[harmonic transition-state theory on rev-vdW-DF2] CH3CHCH(ads) → CH3CCH(ads) + H(ads) on the Mo(110) surface (remark: this method missed its lab check on barriers; no saddle, as the path falls straight to the products): log₁₀(k_−1/s⁻¹), reverse step, per site with θ = 1 for each reacting adsorbate, T = 300 °C = 2.3
[harmonic transition-state theory on r2SCAN+rVV10//rev-vdW-DF2] reaction RuF* → Ru* + F* on Ru(0001) precovered with 7.9 SiF per nm², surface cell area 1.02 nm² (remark: the same calculation in rev-vdW-DF2 missed its lab check on clean surfaces' barriers; the layer has a lower arrangement that the search missed; the barrier may be too high, as the path starts above the reactants' lowest state; counts from the reactant's rearranged layer; the top may be too high, as its layer is in a higher form than the reactant's; the search may have missed a lower arrangement of the layer; a lower path, on which other bonds change too, may exist): log₁₀(k_−1/s⁻¹), reverse step, per site with θ = 1 for each reacting adsorbate, T = 300 °C = -2.9
[harmonic transition-state theory on rev-vdW-DF2] reaction SiH3SiH2* → SiH3* + SiH2* on Si/Ti-terminated C54-TiSi2(131) (axes a < b < c) (remark: this method missed its lab check on barriers): log₁₀(k_−1/s⁻¹), reverse step, per site with θ = 1 for each reacting adsorbate, T = 300 °C = 6.2
[harmonic transition-state theory on RPBE//rev-vdW-DF2] the reaction SiCl2SiCl3* → SiCl3* + SiCl2* on Si-terminated tetragonal MoSi2(112) precovered with 7.3 N per nm², 1.24 nm² cell (remark: the surface itself rearranges; the layer rearranges into a lower form than its reference; the layer has a lower arrangement that the search missed; may include a further rebuilding of the surface; a lower path, on which other bonds change too, may exist): log₁₀(k_−1/s⁻¹), reverse step, per site with θ = 1 for each reacting adsorbate, T = 300 °C = -2.8
[harmonic transition-state theory on rev-vdW-DF2] the reaction RhH(PF3)3* → RhH(PF3)2* + PF3* on Rh(111) (remark: this method missed its lab check on barriers; a bond is so stretched that an adsorbate may be little more than its pieces; a ligand is bound by another atom than usual; no saddle was found on the path): log₁₀(k_−1/s⁻¹), reverse step, per site with θ = 1 for each reacting adsorbate, T = 300 °C = 8.0